We ran DFT-LDA on Pb2Bi2S5 [P3m1] (P3m1 order with 36% unlike pairs) (remark: doubtful: it includes the strain energy of another functional's geometry) and found that its configurational energy relative to the ordered P-3m1 structure containing 29% unlike pairs is 17.60 meV atom⁻¹.